When NaPuSnCl6 (space group P-31c, no. 163) is calculated with r²SCAN+rVV10, the valence-band separation E_v1 − E_v2 within the VBM spin channel is 0.00 eV and the splitting between the highest spin-up and highest spin-down valence states is 0.96 eV.
When Ba2FeTeO6 (space group I4/mmm, no. 139) is calculated with r²SCAN+U, the valence-band separation E_v1 − E_v2 within the VBM spin channel is 1.34 eV.
When Ce4MnBr5 (space group C2/m, no. 12) is calculated with r²SCAN+rVV10, the valence-band separation E_v1 − E_v2 within the VBM spin channel is 0.00 eV.
When LiTl2Cr3F12 (space group C2, no. 5) is calculated with r²SCAN+U, the valence-band separation E_v1 − E_v2 within the VBM spin channel is 0.00 eV.
We ran r²SCAN+U on LaMnF5 (space group C2/c, no. 15) and found that its valence-band separation E_v1 − E_v2 within the VBM spin channel is 0.47 eV.
When Cd4MnSeS4 (space group I-4, no. 82) is calculated with r²SCAN+rVV10, the valence-band separation E_v1 − E_v2 within the VBM spin channel is 0.00 eV.
We ran r2SCAN on CaPu4O12 (space group C2/m, no. 12) and found that its valence-band separation E_v1 − E_v2 within the VBM spin channel is 0.00 eV.
When KW3Cl9 (space group P-31m, no. 162) is calculated with r²SCAN+U, the valence-band separation E_v1 − E_v2 within the VBM spin channel is 0.02 eV.
When Cs3MoF7 (space group P4/mbm, no. 127) is calculated with r²SCAN+U, the valence-band separation E_v1 − E_v2 within the VBM spin channel is 0.00 eV and the splitting between the highest spin-up and highest spin-down valence states is 0.86 eV.
We ran r²SCAN+U+rVV10 on Li2FeI4 (space group P-42m) and found that its valence-band separation E_v1 − E_v2 within the VBM spin channel is 0.05 eV.
When LiCaPdF6 (space group P42nm, no. 102) is calculated with r2SCAN, the valence-band separation E_v1 − E_v2 within the VBM spin channel is 0.00 eV and the splitting between the highest spin-up and highest spin-down valence states is 1.00 eV.
We ran r2SCAN on Cs2BaNpF8 (space group I-4m2, no. 119) and found that its valence-band separation E_v1 − E_v2 within the VBM spin channel is 0.00 eV and its splitting between the highest spin-up and highest spin-down valence states is 2.48 eV.
We ran r²SCAN+U on Ra2CoMoO6 (space group Fm-3m) and found that its valence-band separation E_v1 − E_v2 within the VBM spin channel is 0.01 eV.
We ran r²SCAN+rVV10 on CsLaMnTe3 (space group Cmcm, no. 63) and found that its valence-band separation E_v1 − E_v2 within the VBM spin channel is 0.00 eV.
We ran r²SCAN+U+rVV10 on Ca3MnBr8 (space group R-3m, no. 166) and found that its valence-band separation E_v1 − E_v2 within the VBM spin channel is 0.12 eV.
When AgCoIrF6 (space group P-31c, no. 163) is calculated with r²SCAN+U, the valence-band separation E_v1 − E_v2 within the VBM spin channel is 0.00 eV.
We ran r²SCAN+U on ZnMnP2O7 (space group P-1, no. 2) and found that its valence-band separation E_v1 − E_v2 within the VBM spin channel is 0.07 eV.
When SrEu2I6 (space group P-31m, no. 162) is calculated with r²SCAN+rVV10, the valence-band separation E_v1 − E_v2 within the VBM spin channel is 0.00 eV and the splitting between the highest spin-up and highest spin-down valence states is 2.58 eV.
We ran r2SCAN on LaCrSe3 (space group Pnma, no. 62) and found that its valence-band separation E_v1 − E_v2 within the VBM spin channel is 0.08 eV.
We ran r²SCAN+U+rVV10 on Rb2CaVCl6 (space group Fm-3m, no. 225) and found that its valence-band separation E_v1 − E_v2 within the VBM spin channel is 0.03 eV.
When Y2MgRhO6 (space group P21/c, no. 14) is calculated with r2SCAN, the valence-band separation E_v1 − E_v2 within the VBM spin channel is 0.00 eV.
We ran r²SCAN+U on Ba2CuMgCr2F14 (space group C2/c) and found that its valence-band separation E_v1 − E_v2 within the VBM spin channel is 0.00 eV and its splitting between the highest spin-up and highest spin-down valence states is 0.96 eV.
We ran r2SCAN on K3AgF7 (space group Cm, no. 8) and found that its valence-band separation E_v1 − E_v2 within the VBM spin channel is 0.00 eV and its splitting between the highest spin-up and highest spin-down valence states is 0.01 eV.
When LiCuU2O2Se2 (space group P-4m2, no. 115) is calculated with r2SCAN, the valence-band separation E_v1 − E_v2 within the VBM spin channel is 0.00 eV.